First-principles data

[PET-OMAD-S (machine-learned potential)] Ga5AlSn (space group P4/mmm), neutral C interstitial, 28-atom cell, from the pure elements: defect formation energy = 4.28 eV
[r²SCAN] PbRuTeO₆ (space group P312, trigonal), neutral Liᵢ defect, 27-atom cell, from the pure elements: defect formation energy = -2.18 eV
[TM] dimolybdenum carbide (space group P3̄1m, trigonal), Ag(Mo) defect, 1 in 18 (remark: doubtful: it includes the strain energy of another functional's geometry): substitutional energy = 2.52 eV
[N12] PtAuSn4 (space group P4/mmm), (101) surface, 7.6 Å film: calculated VBM–CBM gap = 0.00 eV
[HSE] CdSn₂Te₃ (space group I4/mmm, tetragonal), neutral Te(Sn) defect, 30-atom cell: DOS within ~0.4 eV of EF = 0.155 states/eV per atom
[GGA-PBEsol] BaMg₂PtAg (space group Fmm2, orthorhombic): unit-cell edge length a = 6.237 angstrom, unit-cell edge length b = 6.247 angstrom, cell parameter along the c axis = 12.22 angstrom, density ρ = 6.821 g cm⁻³, average nearest-neighbor distance = 2.848 angstrom, avg. distance from Ag to its 5 NNs = 2.833 angstrom
[DFT-LDA] HgZn5Se3Te3 (space group Cm), Bi substituting for Te (site 2 of 3), 1 in 9 (remark: doubtful: it includes the strain energy of another functional's geometry): substitutional energy = 1.85 eV
[r²SCAN] Pt₅NiGe₃ (space group Cm, monoclinic), neutral Ge(Pt) defect (site 3 of 3), 27-atom cell (remark: doubtful: a reported test of magnetic order or of stability may not show what is said of it): largest atomic shift in the host crystal = 0.910 angstrom